Calculated properties

[DFT (r2SCAN)] tetragonal ScAg₃ in I4/mmm: mass density = 8.46 g/cm3, ΔE vs. competing phases = 40 meV atom⁻¹, cohesive energy of the solid = 3.35 eV atom⁻¹, density of states at the Fermi level = 0.41 per eV per atom
[DFT (r2SCAN)] tetragonal NdCu₂Si₂(112) slab in I4/mmm: surface energy γ = 1.49 J/m^2
[r2SCAN+rVV10] tetragonal La₅Os₂Si₂Sb₂O₃Br in P4mm: average volume per atom = 21.8 Å3/atom
[DFT (r2SCAN)] tetragonal Ti₂Au in I4/mmm, Heᵢ: binding energy (BE) of one additional He atom = -2.93 eV, excess volume of the cell with one added He atom over the pristine cell = 8.8 Å³, M_tot(host cell + one He atom) − M_tot(host cell) = 0.00 μ_B
[DFT (r2SCAN)] triclinic CaSn₃O₇ in P1̄: average volume per atom = 12.7 Å3/atom
[PET-MAD corrected by r2SCAN, by classical dynamics] triclinic Cu₂₉Se₁₆ in P1̄: log Cu tracer diffusivity (or upper bound) in the defect-free crystal at 600 K = -5.40 log₁₀ of cm²/s
[DFT (r2SCAN)] orthorhombic Ni₁₃Pd₄PtIn₆N₄ in Pmm2: formation energy = -0.19 eV atom⁻¹
[DFT (r2SCAN)] tetragonal Ru₄Zn₂SnGe(112) slab in P4/mmm (remark: on (112), O next to Ru and Zn, H to Ru): EFS(H₂O dissociation, adjacent fragments, r²SCAN) = -0.62 eV
[DFT (r2SCAN)] trigonal Ni₂₆RuPt₅₀Zn in P3: mass density = 17.32 g/cm3, ΔE vs. competing phases = 0 meV atom⁻¹, cohesive energy of the solid = 5.43 eV atom⁻¹, density of states at the Fermi level = 0.47 per eV per atom
[hybrid DFT (HSE06)] In2P2O7 in P21/c: calculated VBM–CBM gap = 4.76 eV
[DFT (r2SCAN)] hexagonal Hf₃Ta₂Si₃N(112̄0) slab in P6₃/mcm: workfunction = 4.49 eV
[hybrid DFT (HSE06)] cubic PtSiS in P2₁3: calculated VBM–CBM gap = 1.97 eV
[DFT (r2SCAN)] monoclinic Ba₂LaBiO₆ in P2₁/c: formation energy = -2.60 eV atom⁻¹
[DFT (r2SCAN)] orthorhombic MgAl₂SiC₃ in Pmn2₁: net magnetic moment μ = 0.00 μB/atom
[hybrid DFT (HSE06)] orthorhombic MnSnO₄ in Cmmm: calculated smallest direct gap = 2.37 eV, mass density = 6.22 g/cm3, ΔE vs. competing phases = 60 meV atom⁻¹
[r2SCAN+rVV10] TlAlS2 in C2/c: mass density = 5.01 g/cm3, ΔE vs. competing phases = -56 meV atom⁻¹, cohesive energy of the solid = 4.10 eV atom⁻¹